First-principles data

We ran r2SCAN+rVV10 on the band of the antisymmetric deformation of CH3 bonded to In (4 modes per cell) at the reacting site after the step O-H* + InMe3 → O-InMe2* + CH4 on α-cristobalite SiO2(101) with 4.9 single silanols per nm² (1.6 nm² cell) (remark: such values missed their lab check in r2SCAN+rVV10; the product may have lower forms) and found that its harmonic freq. (intensity-weighted avg.) is 1443 cm-1 and its harmonic wavenumber ν̃ of the deuterated analogue (D instead of H) is 1044 cm-1.

When dissociative electron ionisation of an isolated Mo(C$_2$H$_4$)(CO) molecule into Mo(C$_2$H$_4$)⁺, neutral CO and 2 outgoing electrons is calculated with B2GP-PLYP-D3(BJ)//ωB97X-D3(BJ) (remark: not checked against measurements; a ground state's spin is unsure), the thermochemical threshold at 0 K is 7.63 eV.

We ran dielectric-dependent range-separated hybrid r2SCAN on a vacancy of Sn in free-standing monolayer SnS (puckered) (remark: one charge is never the lowest in HSE06 (negative U); an unsure charge correction; such values missed their lab check) and found that its (2+/+) charge transition level above the VBM is 0.53 eV, its (2+/+) charge transition level below the CBM is 2.56 eV and its ε(+2/+1) − E$_{vac}$ is -5.15 eV.

When the gas-phase dissociation TiMe → Ti + CH3 is calculated with B2GP-PLYP-D3(BJ)//ωB97X-D3(BJ) (remark: not checked against measurements; a ground state's spin is unsure), the ΔE$_{diss}$(0 K) is 1.99 eV.

We ran rev-vdW-DF2 on an ordered monolayer of the carboxylic acid C19H38O2 (R-COOH → RCOO* + H*, R = octadecyl, H* on a surface anion) on bare monoclinic HfO2(001) (2.53 molecules per nm², 2 per cell) (remark: this kind of calculation missed its lab check; includes a rearrangement of the surface) and found that its monolayer thickness (top atom of the uncoated surface to top atom of the molecules, excluding H) is 12.0 Å.

When atomic C on the Si-terminated C54-TiSi2(111) surface (axes a < b < c, 1.5 C atoms/nm², most stable site) is calculated with r2SCAN+rVV10 on rescaled rev-vdW-DF2 geometries (remark: the same calculation in rev-vdW-DF2 missed its lab check on pure metals; the clean surface is partly reconstructed; a host atom moved far off its site), the adsorption energy of carbon with respect to gaseous CH$_4$ less 2 H$_2$ (negative values are exothermic) is 1.78 eV.

We ran RPBE//r2SCAN+rVV10 on an inhibitor layer of 3-hexyne (bound by hexyne → C6H9* + ½ H2) on bare Co(0001) (1.47 nm² cell) (remark: r2SCAN+rVV10 missed its lab check on layers' densities and losses) and found that its full-layer coverage, until sites run out or further molecules gain over 2.0 eV less than the first is 2.7 molecules per nm².

We ran harmonic transition-state theory on optB88-vdW//rev-vdW-DF2 on the reaction CH2CH* → CH2C* + H* on Al/Co-terminated CoAl(110) (remark: the same calculation in rev-vdW-DF2 missed its lab check on barriers) and found that its log₁₀ of the forward rate constant k$_f$ (s⁻¹) at 200 °C is 10.2, its log₁₀ of the forward rate constant k$_f$ (s⁻¹) at 300 °C is 10.8, its log₁₀ of the forward rate constant k$_f$ (s⁻¹) at 400 °C is 11.2 and its common logarithm of the rate constant of the back reaction in s⁻¹ per site, at 300 °C and unit coverages is 5.2.